When Rb2LiBP2 (space group C2/m, monoclinic) is calculated with r2SCAN+rVV10, the distance to the next valence band is 0.10 eV.

We ran r2SCAN+rVV10 on ordered Cs0.5Li0.5CuI2 (space group I222, orthorhombic) and found that its distance to the next valence band is 0.55 eV.

When AgNbO3 (silver metaniobate) (space group Cmcm, orthorhombic) is calculated with r²SCAN, the distance to the next valence band is 0.00 eV.

When CsAuSe2 (space group Cmcm, orthorhombic) is calculated with r2SCAN+rVV10, the distance to the next valence band is 0.09 eV.

When Na2GeSe3 (space group P21/c) is calculated with r2SCAN+rVV10, the distance to the next valence band is 0.09 eV.

We ran r2SCAN+rVV10 on Li6PbI8 (space group Fm-3m, cubic) and found that its distance to the next valence band is 0.56 eV.

When Na3Tm2BiS6 (space group C2/m, monoclinic) is calculated with r²SCAN, the distance to the next valence band is 0.29 eV.

When TlCr2RhO8 (space group P-3m1, trigonal) is calculated with r²SCAN, the distance to the next valence band is 0.17 eV.

When Li5SbS3I2 (space group Pnnm, orthorhombic) is calculated with r²SCAN, the distance to the next valence band is 0.00 eV.

When NaLaScNbO6 (space group C2/m, monoclinic) is calculated with r²SCAN, the distance to the next valence band is 0.07 eV.

When KCu2Br2Cl (space group Cmcm, orthorhombic) is calculated with r2SCAN+rVV10, the distance to the next valence band is 0.00 eV.

We ran r²SCAN on BaSrTiO4 (space group I4mm, tetragonal) and found that its distance to the next valence band is 0.02 eV.

When BaSi(AsO4)2 (space group C2/m) is calculated with r²SCAN, the distance to the next valence band is 0.07 eV.

We ran r2SCAN+rVV10 on La2MgZnTe5 (space group Cmc2_1, orthorhombic) and found that its distance to the next valence band is 0.05 eV.

When CuGaOS (space group P2_1/c, monoclinic) is calculated with r²SCAN, the distance to the next valence band is 0.00 eV.

When Ba3La4O9 (space group R3, rhombohedral) is calculated with r²SCAN, the distance to the next valence band is 0.07 eV.